## HfOF2 in amorphous form, reaction HfI* + F* + SiI4(g) → HfI2* + SiFI3(g) at a top Hf atom (originally bonded to 6 F), 1.39 nm² supercell
RPBE//r2SCAN+rVV10 results
remark: not checked against measurements; a state may be metastable; one site of one small amorphous model
ΔE of ligand uptake: 0.60 eV

## oxidative addition reaction PtCl2(CO) + PH3 → PtH(PH2)Cl2(CO) in the gas phase
transition-state theory with Eckart tunneling on ωB97M-V//ωB97X-D3(BJ) results
remark: this method missed its lab check on rates; in ωB97M-V at 300 °C it's limited by collisions, so only an upper bound; overstated, as the saddle lies below the reactants; may be far slower at low pressure; the pair may be trapped as a complex
log10 of the per-collision reaction probability at 100 °C in the high-pressure limit: 0.0
log10 of the per-collision reaction probability at 200 °C in the high-pressure limit: 0.0
log10 of the per-collision reaction probability at 300 °C in the high-pressure limit: 0.0
log10 of the per-collision reaction probability at 400 °C in the high-pressure limit: 0.0